Computed values

PBE+D3(BJ) run on ordered TaSe1.75S0.25 in No. 8 finished: volume = 21.2 Å³ per atom
DFT (PBEsol) run on LaScAg2O4 in P2/c, 2 + 2 superlattice (remark: doubtful) finished: hole mass (harmonic mean over directions) = 1.528 m_e
HSEsol run on In2S3, sheet finished: ionization potential = 7.53 eV
MS2 run on GeS4Sb2, sheet (remark: doubtful: it includes the strain energy of another functional's geometry) finished: formation energy = -0.19 eV per atom
HSE06@PBE run on HfSSe in No. 156, m/n superlattice, m = 1, n = 1 finished: computed band gap = 1.35 eV
DFT (r2SCAN) run on Co2Ni2PdPt3 in No. 25 finished: density of states within about 0.4 eV of the Fermi level = 0.941 states/eV per atom, spin polarisation near the Fermi level = -61.27 %, largest spin moment on one atom = 2.236 μB
PW91 run on GePdPtSi in No. 6, m/n superlattice, m = 1, n = 1 finished: density of states within about 0.4 eV of the Fermi level = 0.270 states/eV per atom
DFT (r2SCAN) run on WSeTe, sheet (remark: doubtful) finished: ionization potential = 5.46 eV
DFT (r2SCAN) run on wurtzite ZnSe in P63mc finished: mean electron effective mass = 0.13 electron masses [experiment: ZnSe (F-43m): electron mass = 0.14 m_e (298 K)]
hybrid DFT (HSE06) run on Sb2SeTe2, sheet, two monolayers stacked with a 180° twist, selenium above antimony finished: computed smallest direct gap = 0.661 eV
rev-vdW-DF2 run on HSi3, sheet, bilayer, 180° twist, H above a hollow site finished: computed smallest direct gap = 1.376 eV
PBE+D3(BJ) run on WSTe, sheet, two layers, parallel, S over W finished: computed band gap = 0.19 eV
WC run on HfZrCN in Pm, 2 + 2 superlattice finished: volume = 12.2 Å³ per atom
MACE-MPA-0 (machine-learned potential) run on AgAs2BaCoEu in No. 25, m/n superlattice, m = 1, n = 1 finished: volume = 24.8 Å³ per atom
DFT (PBE) run on ordered AgGa0.5Al0.5O2 in No. 164 finished: formation energy = -1.60 eV per atom
DFT (PBEsol) run on Fe4MnPtPd2 in Pmmm, 1 + 1 superlattice finished: mean distance from Mn to its 12 nearest neighbours = 2.577 Å